First-principles data

We ran HSE06 on Na2AgAsS4 (I-4) and found that its volume is 23.5 Å3/atom.
When FeCo2PtN (P4/mmm) (at 12 GPa) is calculated with HSE12s, the theoretical Eg is 0.00 eV.
When C4H8N2S4 (C2/m) is calculated with r²SCAN, the electron effective mass is 1.52 m₀.
We ran GGA-PBEsol on MnPtCo3Ni3 (Amm2) (+1.5% biaxial strain in the (010) plane) and found that its theoretical Eg is 0.00 eV.
We ran rev-vdW-DF2 on V2Sn3S6Se4 (P3m1) (+1% uniaxial strain along [11-20]) and found that its volume is 22.2 Å3/atom.
We ran GGA-PBEsol on Co2V2Se3S3 (Pm) and found that its DOS within ~0.2 eV of EF is 0.570 states/eV per atom.
We ran r²SCAN on BaIrGeO6 (P312) and found that its magnetic moment per atom is 0.33 Bohr magnetons per atom.
When NbCoNi (Cmcm) is calculated with HISS, the incompressibility is 250 GPa.
We ran SevenNet-0 (machine-learned potential) on SnSb3 (R-3m) and found that its volume is 32.0 Å3/atom.
We ran GGA-PBEsol on sinoite (disilicon dinitride oxide) (+1.2% shear strain between [100] and [001]) and found that its strain-induced change in total energy is 0.305 meV per atom and its stress in shear is 0.669 GPa.
We ran LDA on trinickel tetrasulfide (C2/m) (on the lattice of Ni3Se4) and found that its theoretical Eg is 0.00 eV.
When Cd2Sn2HgTe5 (P-1) (P-1 order with 56% unlike pairs) is calculated with HSE06, the theoretical Eg is 0.00 eV.